Simulation summary

Formula	Symmetry	Theory	Shear modulus [GPa]	Young's modulus [GPa]
Hf(CO3)2	P2_1/c, No. 14	r²SCAN	19	46
NaSr5GdMg5O12	P2_1/m, No. 11	r²SCAN	65	163
CdInO(BO3)	Pnma, No. 62	r²SCAN	45	121
Ru8PdPt	R3m, No. 160	r²SCAN	156	401
Ba4Cu3O6F2	I4/mmm	r2SCAN+U	45	117
NaNb8In	P4/nmm, No. 129	r2SCAN+rVV10	20	56
CsBa7Ni9Ru3Zn4GeAs15	Pmm2	r²SCAN	30	78
Tl2HgCdInTa3O14	C2/m, No. 12	r2SCAN+rVV10	70	185
FeMoO4	P-1, No. 2	r2SCAN+U	57	149
AgPt3O4	Pm-3n, No. 223	r²SCAN	63	172
Os2HfSn	Fm-3m, No. 225	r2SCAN+rVV10	133	339
LiBa4Ta3N8	P2_1/c, No. 14	r²SCAN	34	87
TlBaBiTeO6	F-43m	r²SCAN	57	149
ordered Hf0.25Ti0.75O2	P-4m2, No. 115	r2SCAN+U	53	146
SrCaCuO2I2	I4mm, No. 107	r2SCAN+U+rVV10	25	63
LiTl8YCu6F24	Pm-3, No. 200	GGA-PBEsol	24	62
La3Ni4Br	R-3m, No. 166	r²SCAN	12	33
TiRe3N2	P63/mmc	r²SCAN	248	610
Zr7Sn16TcO48	P-31m, No. 162	r²SCAN	102	263
Sr2BiSbO6	P21/c	r²SCAN	61	159
InSb3O6(PO4)2	P1, No. 1	r2SCAN+rVV10	78	193
Ni19FeO20	C2/m, No. 12	r2SCAN+U	99	256
KNb2AsS2	P-6m2, No. 187	r2SCAN+rVV10	52	133
Ti3Mo2Tc2	Cmcm	r²SCAN	59	163